NaHS (sodium hydrosulfide) [P21/m]
functional: DFT-PBEsol
cell volume per atom: 16.6 Å^3/atom

GaAl2N2P [P3m1], -2.25% uniaxial strain along [11-20]
functional: DFT-HSE06
N(E) within ~0.2 eV of E_F: 0.040 states/eV per atom

Ag2AcScSe4 [P2/m]
functional: DFT-PBEsol
heat of formation: -1.06 eV/atom

LaRuZnB2 [I-4m2]
functional: PBEsol+DMFT
largest lasting magnetic moment of any d shell in the paramagnetic regime: 0.089 μB
max. d-shell μ_inst: 1.490 μB
ratio of the quasiparticle effective mass to the band mass: 1.043

MgZn5GeO8 [Immm]
functional: r2SCAN+D3(BJ)-ATM
CBM effective mass: 0.27 m₀

IrAsO4 [I41md]
functional: MACE-MPA-0 (machine-learned potential)
cell volume per atom: 10.9 Å^3/atom

CaGaAlSe2S2 [P21], (010)-plane biaxial strain: +1.6%, cell clamped out of plane
functional: r2SCAN+D3(BJ)-ATM
strain energy per atom: 4.944 meV atom⁻¹
⟨σ_∥⟩ (tension positive): 1.965 GPa

Ba2Zn2SnAs [P-6m2]
functional: MACE-MPA-0 (machine-learned potential)
stiffness matrix element C44: 22.44 GPa
Hill-averaged Poisson ratio: 0.261
polycrystalline P-wave velocity: 3.401 km s⁻¹
S-wave velocity of the polycrystalline material: 1.934 km s⁻¹
Debye temperature from elastic wave velocities: 204.9 K

SrCaMgP2 [Cmc21]
functional: DFT-PBEsol
remark: doubtful
static k value: 16.3

CuGa3Bi2Se2 [P-4m2]
functional: DFT-r2SCAN
cell volume per atom: 26.8 Å^3/atom

CdHg2Zn2Se5 [R3m], +1.2% (0001) biaxial strain
functional: Stillinger-Weber (force field)
cell volume per atom: 26.1 Å^3/atom

SnGe2C2 [Imm2]
functional: DFT-r2SCAN
lowest optical-branch frequency at the BZ center (negative for an imaginary mode): -706.3 1/cm